Calculated properties

compound; case; functional; result
first intermediate in the aqueous cleavage of the Si-N bond of Si(CH3)(OH)2-NHSiH3 (a cluster model of SiCN) by F⁻; "3 further explicit waters, etchant at 1 mol/L, associative path; at this point: adduct"; ωB97M-V/SMD//B3LYP-D4; "Wiberg bond index (WBI) for the Si-N bond to the departing group 0.71; charge of the central Si in Knizia's intrinsic atomic orbital scheme 1.76 e; charge of the departing N atom in the intrinsic atomic orbital basis -1.16 e; Wiberg index of the Si–F bond just formed 0.40"
third intermediate in the aqueous cleavage of the Si-N bond of SiF3-N(SiH3)2 (a cluster model of silicon nitride) by HO2⁻ (keeping its O-O bond); "3 further explicit waters, etchant at 1 mol/L, associative path; at this point: adduct"; ωB97M-V/SMD//B3LYP-D4; "Wiberg bond index (WBI) for the Si-N bond to the departing group 0.37; charge of the central Si in Knizia's intrinsic atomic orbital scheme 1.91 e; charge of the departing N atom in the intrinsic atomic orbital basis -1.10 e"
third intermediate in the aqueous cleavage of the Si-N bond of Si(NH2)2F-NHSiH3 (a cluster model of silicon nitride) by HF2⁻ with NH4⁺; "3 further explicit waters, etchant at 1 mol/L, its parts already together, associative path; at this point: adduct"; ωB97M-V/SMD//B3LYP-D4; "Wiberg bond index (WBI) for the Si-N bond to the departing group 0.65; charge of the central Si in Knizia's intrinsic atomic orbital scheme 1.88 e; charge of the departing N atom in the intrinsic atomic orbital basis -1.20 e"
the second intermediate in the aqueous cleavage of the Si-N bond of Si(NH2)2F-N(SiH3)2 (a cluster model of silicon nitride) by water (helped by H3PO4); "3 further explicit waters, etchant at 1 mol/L, associative path; at this point: adduct"; ωB97M-V/SMD//B3LYP-D4; "Wiberg bond index (WBI) for the Si-N bond to the departing group 0.73; charge of the central Si in Knizia's intrinsic atomic orbital scheme 1.81 e; charge of the departing N atom in the intrinsic atomic orbital basis -1.33 e; Wiberg index of the Si–O bond just formed 0.68"
first intermediate in the aqueous cleavage of the Si-N bond of Si(OH)3-NH2 (a cluster model of silicon nitride) by water; "6 further explicit waters, in pure water, associative path; at this point: adduct"; ωB97M-V/SMD//B3LYP-D4; "Wiberg bond index (WBI) for the Si-N bond to the departing group 0.43; charge of the central Si in Knizia's intrinsic atomic orbital scheme 1.83 e; charge of the departing N atom in the intrinsic atomic orbital basis -0.77 e"
second activated complex formed as HF breaks the Si–N bond of Si(NHSiH3)(NH2)2–NHSiH3 (a cluster mimicking silicon nitride) in aqueous medium; "3 further explicit waters, etchant at 1 mol/L, associative path; at this point: 2 H transfers"; ωB97M-V/SMD//B3LYP-D4; "Wiberg bond index (WBI) for the Si-N bond to the departing group 0.53; charge of the central Si in Knizia's intrinsic atomic orbital scheme 1.76 e; charge of the departing N atom in the intrinsic atomic orbital basis -0.98 e"
fourth transition state in the aqueous cleavage of the Si-N bond of Si(NH2)3-NH2 (a cluster model of silicon nitride) by water (helped by H2PO4⁻); "3 further explicit waters, etchant at 1 mol/L, associative path; at this point: H transfer"; ωB97M-V/SMD//B3LYP-D4; "Wiberg bond index (WBI) for the Si-N bond to the departing group 0.69; charge of the central Si in Knizia's intrinsic atomic orbital scheme 1.70 e; charge of the departing N atom in the intrinsic atomic orbital basis -1.06 e"
the fourth transition state in the aqueous cleavage of the Si-N bond of Si(NH2)2(OH)-NHSiH3 (a cluster model of silicon nitride) by water (helped by H2SO4); "3 further explicit waters, etchant at 1 mol/L, its parts already together, associative path; at this point: H transfer"; ωB97M-V/SMD//B3LYP-D4; "Wiberg bond index (WBI) for the Si-N bond to the departing group 0.47; charge of the central Si in Knizia's intrinsic atomic orbital scheme 1.81 e; charge of the departing N atom in the intrinsic atomic orbital basis -0.94 e"
the first intermediate in the aqueous cleavage of the Si-N bond of Si(NHSiH3)(NH2)2-NHSiH3 (a cluster model of silicon nitride) by water (helped by H3PO4); "3 further explicit waters, etchant at 1 mol/L, associative path; at this point: adduct"; ωB97M-V/SMD//B3LYP-D4; "Wiberg bond index (WBI) for the Si-N bond to the departing group 0.74; charge of the central Si in Knizia's intrinsic atomic orbital scheme 1.72 e; charge of the departing N atom in the intrinsic atomic orbital basis -1.20 e; Wiberg index of the Si–O bond just formed 0.39"
the second transition state in the aqueous cleavage of the Si-N bond of SiF3-NH2 (a cluster model of silicon nitride) by water (helped by H3PO4); "3 further explicit waters, etchant at 1 mol/L, associative path; at this point: 2 H transfers"; ωB97M-V/SMD//B3LYP-D4; "Wiberg bond index (WBI) for the Si-N bond to the departing group 0.71; charge of the central Si in Knizia's intrinsic atomic orbital scheme 1.99 e; charge of the departing N atom in the intrinsic atomic orbital basis -0.99 e"
sixth transition state in the aqueous cleavage of the Si-N bond of Si(OSiH3)2(NH2)-NHSiH3 (a cluster model of silicon oxynitride) by water (helped by H3PO4); "3 further explicit waters, etchant at 1 mol/L, associative path; at this point: Si-N breaks"; ωB97M-V/SMD//B3LYP-D4; "Wiberg bond index (WBI) for the Si-N bond to the departing group 0.19; charge of the central Si in Knizia's intrinsic atomic orbital scheme 1.90 e; charge of the departing N atom in the intrinsic atomic orbital basis -0.98 e"
second transition state in the aqueous cleavage of the Si-N bond of Si(NH2)2(OH)-NHSiH3 (a cluster model of silicon nitride) by HF with H3O⁺; "3 further explicit waters, etchant at 1 mol/L, its parts already together, associative path; at this point: 2 H transfers"; ωB97M-V/SMD//B3LYP-D4; "Wiberg bond index (WBI) for the Si-N bond to the departing group 0.78; charge of the central Si in Knizia's intrinsic atomic orbital scheme 1.81 e; charge of the departing N atom in the intrinsic atomic orbital basis -1.18 e"
seventh transition state in the aqueous cleavage of the Si-N bond of Si(NH2)3-NHSi(CH3)3 (a cluster model of SiCN) by water (helped by H3PO4); "3 further explicit waters, etchant at 1 mol/L, associative path; at this point: Si-N breaks"; ωB97M-V/SMD//B3LYP-D4; "Wiberg bond index (WBI) for the Si-N bond to the departing group 0.15; charge of the central Si in Knizia's intrinsic atomic orbital scheme 1.78 e; charge of the departing N atom in the intrinsic atomic orbital basis -0.98 e"
first intermediate in the aqueous cleavage of the Si-N bond of Si(OSiH3)(NH2)2-NHSiH3 (a cluster model of silicon oxynitride) by water; "3 further explicit waters, in pure water, associative path; at this point: adduct"; ωB97M-V/SMD//B3LYP-D4; "Wiberg bond index (WBI) for the Si-N bond to the departing group 0.76; charge of the central Si in Knizia's intrinsic atomic orbital scheme 1.76 e; charge of the departing N atom in the intrinsic atomic orbital basis -1.18 e"
fourth transition state in the aqueous cleavage of the Si-N bond of Si(OSiH3)2(OH)-NHSiH3 (a cluster model of silicon oxynitride) by F⁻; "3 further explicit waters, etchant at 1 mol/L, associative path; at this point: Si-N breaks"; ωB97M-V/SMD//B3LYP-D4; "Wiberg bond index (WBI) for the Si-N bond to the departing group 0.23; charge of the central Si in Knizia's intrinsic atomic orbital scheme 1.87 e; charge of the departing N atom in the intrinsic atomic orbital basis -0.96 e"
the second intermediate in the aqueous cleavage of the Si-N bond of Si(OH)3-NH2 (a cluster model of silicon nitride) by F⁻; "1 further explicit water, etchant at 1 mol/L, associative path; at this point: adduct"; ωB97M-V/SMD//B3LYP-D4; "Wiberg bond index (WBI) for the Si-N bond to the departing group 0.42; charge of the central Si in Knizia's intrinsic atomic orbital scheme 1.89 e; charge of the departing N atom in the intrinsic atomic orbital basis -0.79 e; Wiberg index of the Si–F bond just formed 0.49"